First-principles data

- KLaZr2O6 (No. 38): SevenNet-l3i5+D3(BJ) (machine-learned potential) volume 14 Å³/atom
- KLaTi2O6 (Pmm2): BLYP calculated band gap 2.1 eV
- RuAl (No. 221), using the NiAl cell parameters: PET-OMat-S (machine-learned potential) bulk modulus 328 GPa; vs lab value: unstrained RuAl (Pm-3m): bulk modulus = 208 GPa
- LiInCl4, 2D sheet: DFT-PBE mean distance to the nearest neighbour 2.538 Å, height between the outermost atoms 2.948 Å, lattice constant a 3.793 Å, lattice constant b 6.461 Å, mean distance from the In site to its 6 nearest neighbours 2.568 Å
- ordered Zr0.5Ti0.5Si (No. 31): DFT-PBE density of states within about 0.2 eV of the Fermi level 0.298 states/eV per atom
- LiGa2 (No. 191): SevenNet-0 (machine-learned potential) energy of formation -0.3 eV/atom
- GaBP2 (Ima2): DFT-PBEsol density 3.791 g/cm³, mean distance to the nearest neighbour 2.077 Å, lattice constant a 7.059 Å, lattice constant b 7.125 Å, lattice constant c 9.927 Å, mean distance from the B site to its 4 nearest neighbours 2.063 Å
- ZnSn3O4, 2D sheet: DFT-HSE06 calculated smallest direct gap 3.567 eV